hybrid DFT (HSE06) run on CuCsF3 [C2/c, No. 15] finished: computed lowest direct bandgap = 4.91 eV, volumetric mass density = 4.35 g/cm^3
DFT (PBE) run on Sn2Rh3Zr3Si [P-62m, No. 189] finished: net magnetic moment μ = 0.00 Bohr magnetons per atom
DFT (r2SCAN) run on Ni4Cu3CaO12 [Im-3, No. 204] finished: maximum local magnetic moment = 0.75 μ_B, magnetic polarization J = 0.19 T, absolute DOS spin polarization at E_F = 100 %, FM stabilisation energy against the most favourable competing order = 54 meV per magnetic atom
DFT (r2SCAN) run on hcp Ru [P63/mmc] finished: volumetric mass density = 12.44 g/cm^3, E_hull (compound itself excluded from the hull) = 1 meV per atom, cohesive energy E_c = 6.30 eV atom⁻¹, density of states at the Fermi energy = 0.77 per eV per atom; vs lab value: density 12.44 g/cm³, cohesive energy 160 kcal/mol, or 6.94 eV per atom (heat of atomization)